DFT results

Compound; Case; Functional; Remark; Lowest of the three S vibrational frequencies with host atoms fixed [cm^-1]; Intermediate of the three vibrational eigenfrequencies of the S atom in a static host [cm^-1]; Highest of the three S vibrational frequencies with host atoms fixed [cm^-1]
an extra S atom in amorphous WSi2; in one cell, at the most stable site, with nearby atoms Si 2.19, Si 2.36, Si 2.36, W 2.47 Å away; r²SCAN; "a most stable site has a host atom moved to another place, and a lower one may have been missed; a learned potential made the glass"; 275; 298; 357
additional S atom in a-Ti42Si8N50; in one cell, at the highest saddle of the easiest endless path, with nearby atoms N 2.07, Si 2.14, Ti 2.29, Ti 2.55 Å away; r²SCAN; "a learned potential made the glass; no mode is imaginary here, as the unstable one also moves the host"; 131; 306; 384